[hybrid DFT (HSE06)] MgRhCuGa (F-43m): volume = 14.0 A^3/atom
[AM05] In2Al3As3Bi2 (Imm2): volume = 28.6 A^3/atom
[HSEsol] CsLiMnTe2 (I-4m2), biaxially strained by -1.6% in the (001) plane (remark: not the ground state): volume = 31.3 A^3/atom
[DFT-PBEsol] CsRbK2OI2 (I4mm): volume = 37.7 A^3/atom
[DFT (LDA)] SrMgPt2Sn (I-4m2): volume = 21.4 A^3/atom
[DFT (LDA)] ilmenite-type ZnGeO3: volume = 9.6 A^3/atom
[DFT-PBEsol] LiVTe2 (P63/mmc): volume = 20.8 A^3/atom
[r²SCAN+SOC] HgSnBiAs (I212121): volume = 33.2 A^3/atom
[MACE-MPA-0+D3(BJ) (machine-learned potential)] IrSCl (P3m1): volume = 21.2 A^3/atom
[DFT (LDA)] TaNb3As4 (C2): volume = 16.9 A^3/atom
[rVV10] Ga2SeS (P3m1), [1-100] axis strained uniaxially by +1.5%: volume = 24.1 A^3/atom
[DFT (LDA)] Ta3NbNi2 (Fmm2): volume = 14.9 A^3/atom